According to r2SCAN+rVV10, polar orthorhombic (Pca21) ZrO2 with Gd on 6.25% of the cation sites and compensating vacancies on 1.56% of the O sites (clamped to the polar phase's (001) plane at +3% biaxial strain, in its own lowest orientation, one quasi-random Zr30Gd2O63 cell) has an average effective coordination number of Gd of 6.9, an average length of bonds to Gd of 2.347 Å, an average effective coordination number of Zr of 6.4, an average length of bonds to Zr of 2.152 Å, an average effective coordination number of O of 3.3 and an average length of bonds to O of 2.158 Å.